compound & space group & case & theory & remark & result \\
\hline
TiNiAl5 & P4/mmm & - & HSEsol & - & density of electronic states g(E) within roughly 0.4 eV on either side of the Fermi level 0.362 states/eV per atom \\
SnSi$_3$ & Pm & V$_{\mathrm{Sn}}^{×}$ (site 1 of 3), simulation box of 24 atoms & r2SCAN & - & density of electronic states g(E) within roughly 0.4 eV on either side of the Fermi level 0.155 states/eV per atom \\
Ta$_3$Nb$_4$N$_7$ & Amm2 & - & optB88-vdW & - & density of electronic states g(E) within roughly 0.4 eV on either side of the Fermi level 0.122 states/eV per atom \\
CaPdGa2Si & C2 & - & r2SCAN & - & density of electronic states g(E) within roughly 0.4 eV on either side of the Fermi level 0.287 states/eV per atom; Hill shear modulus 38.94 GPa; VRH-averaged elastic modulus E 102.0 GPa; Voigt-Reuss-Hill Poisson ratio ν$_{VRH}$ 0.309; polycrystalline longitudinal elastic wave velocity v$_l$ 4.959 km/s; transverse wave speed c$_T$ in a polycrystalline solid 2.606 km/s \\
HfNiAl5 & P4/mmm & - & optB88-vdW & - & density of electronic states g(E) within roughly 0.4 eV on either side of the Fermi level 0.365 states/eV per atom \\
Be4B & P4/nmm & Zn substituting for Be (11-fold site), 2.5% Zn & r2SCAN & - & density of electronic states g(E) within roughly 0.4 eV on either side of the Fermi level 0.083 states/eV per atom \\
PtAu5Cu6 & Immm & - & HSE03 & - & density of electronic states g(E) within roughly 0.4 eV on either side of the Fermi level 0.204 states/eV per atom \\
Sc$_6$Au$_5$Ag & Cmmm & - & HSE06 & - & density of electronic states g(E) within roughly 0.4 eV on either side of the Fermi level 0.514 states/eV per atom \\
K2UBr6 & Fm-3m & - & HSE06 & doubtful & density of electronic states g(E) within roughly 0.4 eV on either side of the Fermi level 0.466 states/eV per atom; degree of spin polarisation around E$_F$ 100 % \\
Ba$_2$V$_5$O$_9$ & P4/mmm & S$_{\mathrm{O}}$ (site 4 of 4), substitution level 1/18 & PBEsol & - & density of electronic states g(E) within roughly 0.4 eV on either side of the Fermi level 0.415 states/eV per atom \\
MoVS$_3$Se & - & free-standing 2D crystal & HSE06 & - & density of electronic states g(E) within roughly 0.4 eV on either side of the Fermi level 0.316 states/eV per atom \\
Ba$_3$Sr$_2$Ca & Cmmm & - & r2SCAN+D3(BJ) & - & density of electronic states g(E) within roughly 0.4 eV on either side of the Fermi level 1.441 states/eV per atom \\
BaCa$_2$Au$_2$ & Cmc2$_1$ & Ca$_{\mathrm{Ba}}^{×}$, simulation box of 30 atoms & HSE06 & - & density of electronic states g(E) within roughly 0.4 eV on either side of the Fermi level 0.545 states/eV per atom \\
D019 MoCo3 & P63/mmc & - & LDA & - & density of electronic states g(E) within roughly 0.4 eV on either side of the Fermi level 0.932 states/eV per atom; degree of spin polarisation around E$_F$ -2.37 %; largest atomic spin magnetic moment 0.248 Bohr magnetons \\
NiCu3 & R-3m & Au substituting for Cu (site 3 of 4), 16.7% Au & vdW-DF-cx & - & density of electronic states g(E) within roughly 0.4 eV on either side of the Fermi level 0.708 states/eV per atom \\
BaRuV2O8 & P-3m1 & - & r2SCAN+D3(BJ)-ATM & - & density of electronic states g(E) within roughly 0.4 eV on either side of the Fermi level 0.202 states/eV per atom; degree of spin polarisation around E$_F$ -97.37 %; largest atomic spin magnetic moment 1.215 Bohr magnetons \\
A15 V$_3$Si & - & Pb$_{\mathrm{Si}}$, with 25% lead & r2SCAN+SOC & - & density of electronic states g(E) within roughly 0.4 eV on either side of the Fermi level 1.049 states/eV per atom \\
SrIr$_4$Zn$_8$ & C2/m & V$_{\mathrm{Ir}}^{×}$, simulation box of 26 atoms & HSE06 & - & density of electronic states g(E) within roughly 0.4 eV on either side of the Fermi level 0.275 states/eV per atom \\
HfZr$_7$S$_4$ & C2/m & closely spaced dopants & HSE06 & - & density of electronic states g(E) within roughly 0.4 eV on either side of the Fermi level 0.345 states/eV per atom \\
Mg$_2$NbRh$_4$In & P4/mmm & Au$_{\mathrm{Rh}}$, substitution level 1/16 & optPBE-vdW & - & density of electronic states g(E) within roughly 0.4 eV on either side of the Fermi level 0.483 states/eV per atom \\
Zr$_4$AlGe$_7$ & C2 & - & GAM & - & density of electronic states g(E) within roughly 0.4 eV on either side of the Fermi level 0.231 states/eV per atom \\
CaMg$_3$Al$_8$ & P3m1 & Sn$_{\mathrm{Al}}$ (site 4 of 4), substitution level 1/24 & LDA & - & density of electronic states g(E) within roughly 0.4 eV on either side of the Fermi level 0.424 states/eV per atom \\
CoRhNi$_2$Cu$_3$ & P2$_1$/m & - & PBEsol & - & density of electronic states g(E) within roughly 0.4 eV on either side of the Fermi level 0.992 states/eV per atom; degree of spin polarisation around E$_F$ -45.41 %; largest atomic spin magnetic moment 1.518 Bohr magnetons; mixing energy relative to Co$_2$Ni$_2$Cu$_3$ and Rh$_2$Ni$_2$Cu$_3$ in the R$\bar{3}$m structure -3.598 meV per atom \\
Hf5NbN6 & P-6m2 & - & PBEsol & - & density of electronic states g(E) within roughly 0.4 eV on either side of the Fermi level 0.265 states/eV per atom \\